Simulation summary

Within MS1, RbKLi2Se2 [P4mm] (+3% biaxial strain in the (110) plane, other dimensions held) is found to have an energy relative to the unstrained cell of 7.668 meV/atom and a mean in-plane stress, positive in tension of 1.492 GPa.

Ga3In2As4Sb [R3m, #160] ((0001)-plane biaxial strain: +1%) was studied in DFT (r2SCAN), where its energy relative to the unstrained cell equals 2.006 meV/atom and its mean in-plane stress, positive in tension equals 1.208 GPa.

Within DFT-PBEsol, NbN [I4_1md, #109] (+2.4% biaxial strain parallel to (001), zero out-of-plane strain) is found to have an energy relative to the unstrained cell of 31.51 meV/atom and a mean in-plane stress, positive in tension of 18.96 GPa.

δ-Pd2Al3 [P-3m1] (+2% biaxial strain in the (11-20) plane) was studied in DFT (r2SCAN) (remark: doubtful), where its energy relative to the unstrained cell equals 9.604 meV/atom.

Within MACE-MPA-0 (machine-learned potential), Sn2Ge3C [P3m1, #156] ((10-10)-plane biaxial strain: +1.2%) is found to have an energy relative to the unstrained cell of 1.992 meV/atom and a mean in-plane stress, positive in tension of 1.161 GPa.

Within r2SCAN+SOC, InAgTe2O8 [C2/m, #12] (+3% biaxial strain parallel to (001), zero out-of-plane strain) is found to have an energy relative to the unstrained cell of 10.08 meV/atom and a mean in-plane stress, positive in tension of 3.219 GPa.

Within DFT-PBEsol, BaCu2GeS3Se [P1] (+1% biaxial strain in the (100) plane) is found to have an energy relative to the unstrained cell of 1.166 meV/atom and a mean in-plane stress, positive in tension of 0.829 GPa.

Within CHGNet 0.3.0 (machine-learned potential), ZnSiPSb [Cc, #9] ((001)-plane biaxial strain: +1.5%) is found to have an energy relative to the unstrained cell of 1.342 meV/atom and a mean in-plane stress, positive in tension of 0.624 GPa.

AlSb [P6_3/mmc, #194] ((0001)-plane biaxial strain: -2%) was studied in MACE-MPA-0 (machine-learned potential), where its energy relative to the unstrained cell equals 3.069 meV/atom and its mean in-plane stress, positive in tension equals -1.055 GPa.

K2NiF4-type Rb2MgF4 [I4/mmm] (+3% uniaxial strain along [100], other dimensions held) was studied in MACE-MPA-0 (machine-learned potential), where its energy relative to the unstrained cell equals 3.014 meV/atom and its uniaxial stress, positive in tension equals 1.794 GPa.

Ga2In2Ba [I4/mmm, #139] (+3.6% biaxial strain parallel to (110), zero out-of-plane strain) was studied in PET-MAD-S 1.6 (machine-learned potential), where its energy relative to the unstrained cell equals 20.22 meV/atom and its mean in-plane stress, positive in tension equals 3.153 GPa.

MgCd2Zn2S5 [Imm2] (-1% biaxial strain in the (001) plane) was studied in DFT (r2SCAN), where its energy relative to the unstrained cell equals 0.926 meV/atom and its mean in-plane stress, positive in tension equals -0.671 GPa.

hexagonal BN ([11-20]–[1-100] shear strain: +3%) was studied in rVV10, where its energy relative to the unstrained cell equals 8.623 meV/atom and its shear stress equals 10.17 GPa.

Within DFT (r2SCAN), ottemannite (Sn2S3) [Pnma] (+1% uniaxial strain along [010]) is found to have an energy relative to the unstrained cell of 0.571 meV/atom and a uniaxial stress, positive in tension of 0.732 GPa.

Ga2PAs [P3m1, #156] ((0001)-plane biaxial strain: +1%) was studied in DFT (r2SCAN), where its energy relative to the unstrained cell equals 2.427 meV/atom and its mean in-plane stress, positive in tension equals 1.895 GPa.

In2Ga2As3Sb [P3m1] (-1.6% uniaxial strain along [1-100]) was studied in r2SCAN+D3(BJ)+SOC, where its energy relative to the unstrained cell equals 1.758 meV/atom and its uniaxial stress, positive in tension equals -1.318 GPa.